Simulation summary

the aqueous cleavage of the Si-N bond of Si(OH)-NH at a corner of the cage Si4(NH)6, whose other corners bear H (a cluster model of silicon nitride) by OH⁻, 3 further explicit waters, etchant at 1 mol/L, associative path by r2SCAN-D4/SMD//B3LYP-D4 (remark: this method missed its lab check) => Gibbs energy of the reactant complex relative to the separated reactants (25 °C) -17.4 kJ/mol, Gibbs energy of the first transition state relative to the separated reactants (Si-O forms and H transfer, 25 °C) 46.2 kJ/mol, Gibbs energy of the intermediate relative to the separated reactants (adduct, 25 °C) 17.6 kJ/mol, Gibbs energy of the second transition state relative to the separated reactants (Si-N breaks and 2 H transfers, 25 °C) 22.5 kJ/mol, Gibbs energy of the product complex relative to the separated reactants (25 °C) -109.6 kJ/mol
hydroxylated monoclinic HfO2(-111), with 2.3 terminal OH and 2.3 bridging OH per nm², band of the antisymmetric C-H stretch of CH3 bonded to N (the higher in wavenumber of 2 such; 2 modes per cell) at the reacting site after the step O-H* + SiMe2(NMe2)2 → O-SiMe2(NMe2)* + HNMe2, 1.3 nm² cell by DFT (PBEsol) (remark: not checked against measurements; the product may have lower forms; rough, from few k-points) => infrared intensity (per cell, summed over both in-plane directions) 15 km/mol
CH₂-bridged OSG (SiCOH) with CH₂ at 25% of the bridging sites (modeled as Si₃₂C₁₆O₄₈H₃₂), one Xe atom, bottleneck in one cell, ring of 12 Si + 3 C + 9 O, center 1.57 Å from the closest atom of the pristine glass, closest contact d(Xe–H) = 2.62 Å by r2SCAN+rVV10 (remark: the glass is a bond-switching model) => length of the hop over the barrier 12.1 Å, largest net move of an atom of the glass in the hop over the barrier 0.2 Å, barrier of that single hop from its shallower side (at coarser settings) 1.26 eV, barrier of that single hop from its deeper side (at coarser settings) 1.26 eV
the gas-phase dissociative ionization e⁻ + H2S → SH + H⁺ + 2 e⁻ by PBE0-D3(BJ)//ωB97X-D3(BJ) (remark: not checked against measurements) => thermochemical threshold energy at 0 K 17.39 eV
aqueous equilibrium [Cu(C2O4)(H2O)]⁻ + C2O4²⁻ ⇌ [Cu(C2O4)2]³⁻ + H2O, ligand, in any protonation state: oxalate by ωB97M-V/SMD//B3LYP-D4 with no outer waters (remark: this method missed its lab check; the method's mean absolute error on like measurements is 8.1 log units) => log10 of the binding constant at 25 °C 2.5, standard Gibbs energy of reaction at 25 °C -14.1 kJ/mol
low-density a-InGaZnO₄ (ρ = 4.75 g/cm³), O atom (bonded to 2 Ga and 1 Zn; 2.82 Å from the defect) (the higher in shift of 2 such) at an O vacancy (charge 0; the missing O was bonded to 1 In, 1 Ga and 1 Zn; nearest metals Ga at 1.5 Å, In at 1.9 Å, Zn at 2.2 Å, Ga at 3.3 Å and Ga at 3.4 Å) by DFT (r2SCAN) (remark: not checked against measurements; a learned potential made the glass; with the core hole its sign may differ) => initial-state O 1s binding-energy shift (relative to its element's mean in the defect-free film) -0.26 eV, initial-state O 1s binding-energy shift (relative to the same atom without the defect) 0.50 eV
amorphous Al2O3 with 7.2 OH per nm², reaction [C6H13S]* + Mo(CO)6 → [C6H13S]Mo(CO)5* + CO at a full inhibitor layer of hexanethiol (bound by HexSH + OH* → C6H13S* + H2O; 4.5 per nm²), 1.11 nm² cell, gas at 10 Pa by transition-state theory on rev-vdW-DF2//r2SCAN+rVV10 (remark: not checked against measurements; from a constrained structure, not a true saddle; one patch of a glass that a learned potential made; the slab has a lower form; with estimated vibrations) => log10 of the net rate per site in s⁻¹, ignoring competing reactions (150 °C) -33.2, log10 of the net rate per site in s⁻¹, ignoring competing reactions (250 °C) -26.9, log10 of the net rate per site in s⁻¹, ignoring competing reactions (350 °C) -22.6
gas-phase reaction ZnMe(NHMe) → ZnHMe + HN=CH2 by transition-state theory on CCSD(T)//PBE0-D3(BJ) (remark: not checked against measurements) => log10 of the high-pressure rate constant in s⁻¹ (200 °C) -7.2, log10 of the high-pressure rate constant in s⁻¹ (300 °C) -3.7, log10 of the high-pressure rate constant in s⁻¹ (400 °C) -1.2
polar orthorhombic (Pca21) ZrO2 with Sc on 12.5% of the cation sites and compensating vacancies on 3.12% of the O sites, stress-free, one quasi-random Zr28Sc4O62 cell by r2SCAN+rVV10 (remark: the polar phase is strongly distorted) => mean Born effective charge of Sc 3.96 e, mean Born effective charge of Zr 5.32 e, mean Born effective charge of O -2.66 e
bare (110) face of molybdenum, reaction MoCl5 → MoCl4* + Cl* at a full inhibitor layer of 1-hexyne (bound by BuCCH → C6H9* + ½ H2; 5.9 per nm²), in-plane cell area 1.54 nm², pressure of the gas 10 Pa by transition-state theory on rev-vdW-DF2//r2SCAN+rVV10 (remark: not checked against measurements; a structure isn't fully relaxed; from a constrained structure, not a true saddle; the adsorbed precursor is ionized, so this holds only at about one per cell; the final products' energy is unknown; the top may be a constrained point on the way into the layer; with estimated vibrations) => log10 of the net rate per site in s⁻¹, ignoring competing reactions (250 °C) -29.4, log10 of the net rate per site in s⁻¹, ignoring competing reactions (400 °C) -23.1, log10 of the net rate per site in s⁻¹, ignoring competing reactions (550 °C) -19.0
gaseous Hacac, name: acetylacetone (enol) by PBE0-D3(BJ)//ωB97X-D3(BJ) (remark: this method's mean absolute error is over its lab check's limit; more diffuse functions might bind the anion more; the ion is at best metastable; a dipole-bound anion wouldn't show in this basis) => adiabatic electron affinity -0.07 eV
Hf(NH₂)₃⁺ + Cl + 2e⁻ channel in electron ionization of gaseous HfCl(NH₂)₃ by PBE0-D3(BJ)//ωB97X-D3(BJ) (remark: not checked against measurements) => thermochemical threshold energy at 0 K 11.22 eV
Zr5Si4 in P41212 by RPBE//rev-vdW-DF2 => harmonic enthalpy of formation at 298 K -0.895 eV/atom
bare Si(100) in the p(2×2) buckled-dimer reconstruction, surface Si atom (bonded to 3 Si, and to Ta of the adsorbate; 0.2 Å below the adsorbate-free surface's top heavy atom) beside reacted Ta(NMe2)5 (split into C6H18N3Ta (on Si) and 2 × C2H6N (on Si)), θ = 0.85 nm⁻² by r2SCAN ΔSCF on r2SCAN+rVV10 geometries (remark: its lab check passed, but had no case like this; other products may be lower) => core-level Si 2p3/2 binding energy (from the vacuum level of the adsorbate-free surface, calibrated to one measured line) 104.27 eV, core-level Si 2p3/2 binding-energy shift (relative to the substrate's own line) 0.03 eV, initial-state part of the Si 2p3/2 shift (relative to the substrate's own line) 0.05 eV, final-state (screening) part of the Si 2p3/2 shift (relative to the substrate's own line) -0.02 eV
amorphous In-Ga-Zn oxide (In:Ga:Zn = 5:1:6), O atom (bonded to 4 In; 2.90 Å from the defect) at interstitial H (charge +1; as a hydroxyl; nearest metals Zn at 2.5 Å, Zn at 2.6 Å, In at 2.7 Å, In at 3.0 Å and Zn at 3.3 Å) by LAK on r2SCAN geometries (remark: such values missed their lab check; a learned potential made the glass) => quadrupole coupling C_Q of ¹⁷O -2.24 MHz
gas-phase ion-pair formation e⁻ + Si(nBu)F2 → Si(nBu)F⁺ + F⁻ + e⁻ by r2SCAN-D4//ωB97X-D3(BJ) (remark: not checked against measurements) => thermochemical threshold energy at 0 K 9.80 eV
the product complex of the gas-phase ligand exchange MoO2Cl2 + AlH(CH3)2 → MoH(O)2Cl + Al(CH3)2Cl, singlet by PW6B95-D3(BJ)//ωB97X-D3(BJ) (remark: not checked against measurements) => enthalpy at 298 K relative to the separated reactants -155.2 kJ/mol
CH₂CHCC(ads) on PtSi(011) (b < a < c setting) with outermost Si layer by rev-vdW-DF2 (remark: the surface itself rearranges) => net Bader charge on the adsorbate -1.83 e, work function change on adsorption (one adsorbate per 1.58 nm²) -0.30 eV, highest harmonic wavenumber of the adsorbate 3004 cm-1
W(110) (clean surface), ordered monolayer of the amine C10H6F17N (R-NH2 → RNH2*, R = 1H,1H,2H,2H-perfluorodecyl), 2.36 molecules/nm², 1 per cell by BEEF-vdW on rev-vdW-DF2 geometries (remark: not checked against measurements) => reaction energy per molecule (from the uncoated surface and the gas, negative if favourable) -1.68 eV, work function of the uncoated surface 5.06 eV
gas-phase reaction Ag(hfac)(NH3) → Ag(hfac) + NH3, hfac: hexafluoroacetylacetonato by r2SCAN-D4//PBE0-D3(BJ) (remark: not checked against measurements) => bond dissociation enthalpy at 298 K 115.3 kJ/mol
Al(C₂H₅)₂Cl adsorbate on the Al/Ni-terminated NiAl(110) facet by rev-vdW-DF2 => shortest bond from adsorbate Al to surface Ni 2.48 Å, shortest bond from adsorbate Al to surface Al 3.12 Å, shortest bond from adsorbate Cl to surface Al 2.37 Å, longest Al-C bond length within the adsorbate 2.00 Å, longest C-C bond length within the adsorbate 1.54 Å, Al-Cl bond length within the adsorbate 2.38 Å
bare CoSi2(111), ending in a Si-Co-Si trilayer, Si atom (bonded to 2 H and 2 N, and to Co of the surface) of intact adsorbed SiH2(NMe2)2, coverage 0.91 per nm² by r2SCAN ΔSCF on r2SCAN+rVV10 geometries (remark: not checked against measurements; partly dissociated, with a bond stretched by over 18%) => core-level Si 2p3/2 binding-energy shift (relative to Si bonded to 2 H and 2 N in gaseous SiH2(NMe2)2, after adding the adsorbate-free surface's work function) -1.15 eV, initial-state part of the Si 2p3/2 shift (relative to Si bonded to 2 H and 2 N in gaseous SiH2(NMe2)2, after adding the adsorbate-free surface's work function) 1.62 eV, final-state (screening) part of the Si 2p3/2 shift (relative to Si bonded to 2 H and 2 N in gaseous SiH2(NMe2)2, after adding the adsorbate-free surface's work function) -2.77 eV
Ti(NH)F₃*-to-Ti(HF)NF₂* step over the N/Ti-terminated TiN(100) facet by harmonic transition-state theory on rev-vdW-DF2 (remark: this method missed its lab check on barriers) => log10 of the forward rate constant in s⁻¹ (200 °C) -12.1, log10 of the forward rate constant in s⁻¹ (300 °C) -7.5, log10 of the forward rate constant in s⁻¹ (400 °C) -4.3
SiH3(NEt2) adsorbed on β-Si3N4(0001) with 6.0 NH2 and 6.0 NH per nm², 0.67 intact molecules per nm² by ωB97M-V//r2SCAN+rVV10 (remark: not checked against measurements) => adsorption energy (negative if bound) -0.58 eV
Hf2Ag in I4/mmm, r2SCAN structure by DFT (PBEsol) => product ρλ of resistivity and mean free path (constant mean free path, along a) 19.8 ×10⁻¹⁶ Ω m², product ρλ of resistivity and mean free path (constant mean free path, along c) 18.9 ×10⁻¹⁶ Ω m², product ρλ of resistivity and mean free path (constant mean free path, from the conductivity's mean over directions) 19.5 ×10⁻¹⁶ Ω m²
free-standing ZrO₂ slab (parent phase: polar orthorhombic Pca21, orientation: (101), cation layers: 8), polar c axis, NH₂⁻ groups added to the positive face and H⁺ ions to the negative face, 1 of each per 37 Å² surface cell by r2SCAN+rVV10 (remark: not checked against measurements) => change from the bulk in the spacing between cation layers 7 and 8 (counted from the polarization's positive face) -10.5 %
ZnCl₂/hydroxylated β-Ga₂O₃(010) with terminal and bridging OH coverages of 5.8 and 5.8 nm⁻² respectively, 0.73 intact molecules per nm² by HSE06-D3//r2SCAN+rVV10 (remark: not checked against measurements; partly dissociated, with a bond stretched by over 18%) => adsorption energy (negative if bound) -1.99 eV
C₂H₄ on (010)-oriented ScSi with a mixed Sc/Si terminating layer (crystal axes chosen so that c < a < b) by RPBE//rev-vdW-DF2 (remark: the same calculation in rev-vdW-DF2 missed its lab check on binding energies) => harmonic free energy of adsorption at 10 Pa (200 °C) 0.78 eV, harmonic free energy of adsorption at 10 Pa (300 °C) 1.02 eV, harmonic free energy of adsorption at 10 Pa (400 °C) 1.25 eV
intralayer S interstitial in free-standing monolayer 2H-WS₂ by r2SCAN+rVV10 (remark: the same atoms are lower as another defect; not checked against measurements) => binding energy of the free neutral atom to the sheet (positive if bound) -3.79 eV
aqueous HF etch step on SiN_x (cage cluster Si₄(NH)₆, Si-N bond broken at corner SiH-NH, other corners H-passivated), microsolvated by 3 extra waters, 1 mol/L etchant, associative route by ωB97M-V/C-PCM//B3LYP-D4 (remark: this method missed its lab check; in ωB97M-V/SMD it lies below a neighboring minimum, so is no barrier from that side) => Gibbs energy of the second transition state relative to the separated reactants (Si-N breaks, 25 °C) -44.9 kJ/mol
Rh in Fm-3m by DFT (r2SCAN) (remark: not checked against measurements) => squared Drude plasma energy 106 eV²
gaseous MoF4(OH), name: tetrafluoro(hydroxo)molybdenum by ωB97M-V//ωB97X-D3(BJ) => Mo 4d share of the orbital emptied by vertical ionization 64 %, F 2p share of the orbital emptied by vertical ionization 23 %, O 2p share of the orbital emptied by vertical ionization 4 %, share of the orbital emptied by vertical ionization that lies outside the free atoms' occupied shells 6 %, root-mean-square radius of the orbital emptied by vertical ionization 1.3 Å